Calculated properties

With DFT (r2SCAN), we obtain for CsKBiF6 in P-31c an electron density of states mass of 12 m_e, an effective density of conduction states at 300 K of 1e+21 per cm³, a distance to the next conduction band of its spin of 0.00 eV, a hole density of states mass of 21 m_e and an effective density of valence states at 300 K of 2.4e+21 per cm³.

Calculations on triclinic thallium iron gold chloride (TlFe2AuCl8) in #2 with r²SCAN+U+rVV10 yield an electron density of states mass of 16 m_e, an effective density of conduction states at 300 K of 1.7e+21 per cm³, a distance to the next conduction band of its spin of 0.00 eV, a hole mass of 13 m_e, a hole density of states mass of 9.3 m_e and an effective density of valence states at 300 K of 7.1e+20 per cm³.

With r²SCAN+rVV10, we obtain for monoclinic Br4 Cl3 K8 in #12 an electron density of states mass of 0.85 m_e, an effective density of conduction states at 300 K of 2e+19 per cm³, a distance to the next conduction band of its spin of 1.15 eV, a hole mass of 3.9 m_e, a hole density of states mass of 3.4 m_e and an effective density of valence states at 300 K of 1.6e+20 per cm³.

Calculations on tetragonal barium lanthanum cobalt sulfide (BaLa2CoS5) in #140 with DFT (r2SCAN) yield an electron density of states mass of 3.1 m_e, an effective density of conduction states at 300 K of 1.4e+20 per cm³, a distance to the next conduction band of its spin of 0.43 eV, a hole mass of 2.0 m_e, a hole density of states mass of 3.8 m_e and an effective density of valence states at 300 K of 1.9e+20 per cm³.